| formula | system | theory | remark | result |
|---|---|---|---|---|
| substitutionally doped 2H-WSe2 (P63/mmc, V on W, site fraction 12.5%, N_V = 2.0×10²¹ cm⁻³) | layered bulk, neutral dopants in a periodic supercell, undoped r2SCAN+rVV10 lattice parameters, without SOC | TASK on r2SCAN+rVV10 geometries | the same calculation in HSE06 missed its lab check | optical mass for E ∥ c in the rigid-band model of the undoped crystal at matched hole density 1.58 m_e; Drude optical mass transverse to c for the rigid valence bands of the undoped host with the same number of holes 0.708 m_e |
| γ-InSe (R3m) doped with Si on 3.12% of the In sites (5.3×10²⁰ cm⁻³) | bulk layered host, neutral dopants in periodic supercell geometry at the site neighboring 3 Se and 1 In (top half of the layer in z), lattice held at undoped r2SCAN+rVV10 values, site sym. 3m, w/o SOC | LAK on r2SCAN+rVV10 geometries | the same calculation in HSE06 missed its lab check; another form is close in energy, and other methods may prefer it | c-axis electron conductivity mass of the pristine host under equivalent rigid-band n-type doping 0.324 m_e; free-carrier optical mass for light polarized perpendicular to c (rigid-band host, equal electron concentration) 0.370 m_e |
| 2H-WS2 (P63/mmc) with I on 6.25% of the S sites (2.3×10²¹ cm⁻³) | bulk layered crystal, periodic array of neutral dopants, at the undoped r2SCAN+rVV10 lattice, no spin-orbit coupling | TASK on r2SCAN+rVV10 geometries | the same calculation in HSE06 missed its lab check | c-axis electron conductivity mass of the pristine host under equivalent rigid-band n-type doping 1.11 m_e; free-carrier optical mass for light polarized perpendicular to c (rigid-band host, equal electron concentration) 0.533 m_e |
| wurtzite-phase CdS (P6_3mc) with an Br concentration of 5.5×10²⁰ cm⁻³ (2.78% of the S sites) | ordered neutral dopants, r2SCAN+rVV10 lattice parameters of the pristine host, spin-orbit coupling neglected | LAK on r2SCAN geometries | the same calculation in HSE06 missed its lab check | c-axis electron conductivity mass of the pristine host under equivalent rigid-band n-type doping 0.364 m_e; free-carrier optical mass for light polarized perpendicular to c (rigid-band host, equal electron concentration) 0.393 m_e |
| Zn-doped InAlP2 (P-4m2, 1.4×10²¹ cm⁻³, 12.5% of In sites substituted) | long-range-ordered alloy, regularly spaced neutral dopants, constrained to the pristine r2SCAN cell, no SO coupling | TASK on r2SCAN geometries | the same calculation in HSE06 missed its lab check | optical mass for E ∥ c in the rigid-band model of the undoped crystal at matched hole density 0.706 m_e; Drude optical mass transverse to c for the rigid valence bands of the undoped host with the same number of holes 0.662 m_e |
| V-doped 2H-WSe2 (P63/mmc) with 4.17% of W sites substituted (6.7×10²⁰ cm⁻³) | layered bulk, neutral dopants in a periodic supercell, undoped r2SCAN+rVV10 lattice parameters, without SOC | r2SCAN on r2SCAN+rVV10 geometries | the same calculation in HSE06 missed its lab check | optical mass for E ∥ c in the rigid-band model of the undoped crystal at matched hole density 1.19 m_e; Drude optical mass transverse to c for the rigid valence bands of the undoped host with the same number of holes 0.754 m_e |
| CdSe:I (wurtzite, P63mc) with I_Se on 6.25% of the Se sublattice, 1.1×10²¹ cm⁻³ | ordered neutral dopants, r2SCAN+rVV10 lattice parameters of the pristine host, spin-orbit coupling neglected | DFT-r2SCAN | the same calculation in HSE06 missed its lab check | c-axis electron conductivity mass of the pristine host under equivalent rigid-band n-type doping 0.449 m_e; free-carrier optical mass for light polarized perpendicular to c (rigid-band host, equal electron concentration) 0.481 m_e |
| Zn2SnO4 (P4122) with H at 1.56% of the O positions and a dopant density of 7.7×10^20 cm^-3 | ordered neutral dopants, site coordinated by 3 Zn + 1 Sn, undoped-host r2SCAN lattice, point symmetry 1, no SOC | LAK on r2SCAN geometries | the same calculation in HSE06 missed its lab check | c-axis electron conductivity mass of the pristine host under equivalent rigid-band n-type doping 0.403 m_e; free-carrier optical mass for light polarized perpendicular to c (rigid-band host, equal electron concentration) 0.398 m_e |
| InN (space group P63mc) with 2.78% Sn occupancy of the In sites (8.9×10²⁰ Sn atoms per cm³) | without spin-orbit coupling, periodic arrangement of neutral dopant atoms, undoped bulk r2SCAN cell dimensions | DFT-r2SCAN | the same calculation in HSE06 missed its lab check | c-axis electron conductivity mass of the pristine host under equivalent rigid-band n-type doping 0.402 m_e; free-carrier optical mass for light polarized perpendicular to c (rigid-band host, equal electron concentration) 0.440 m_e |
| Zn2SnO4 (P4122) with Hf at 3.12% of the Zn positions and a dopant density of 7.7×10^20 cm^-3 | r2SCAN cell dimensions of the dopant-free crystal, periodic neutral dopants on 6-coordinate sites with O ligands, spin-orbit effects excluded | TASK on r2SCAN geometries | the same calculation in HSE06 missed its lab check | c-axis electron conductivity mass of the pristine host under equivalent rigid-band n-type doping 0.482 m_e; free-carrier optical mass for light polarized perpendicular to c (rigid-band host, equal electron concentration) 0.489 m_e |